Calculations on Pd₄SO₃ (space group I-42m, No. 121) with DFT-PBEsol yield a longitudinal sound speed in the polycrystalline material of 5.056 km/s, an isotropic aggregate V_S of 1.945 km/s and an elastic Debye temperature θ_D of 274.9 K.
With DFT-HSE06, we obtain for Ba₂Cu₂CoO₂Se₂ (space group I4/mmm, No. 139) a magnetic moment of 0.33 μB per atom.
With DFT-HSE06, we obtain for Cd₂HgZnSe₃S (space group Pmm2, No. 25) (+2.4% biaxial strain in the (001) plane, other dimensions held) a calculated E_g of 1.06 eV.
Calculations on GaAl₂P₂As (space group P3m1, No. 156) (at 2 GPa) with TASK yield a calculated direct band gap of 2.809 eV.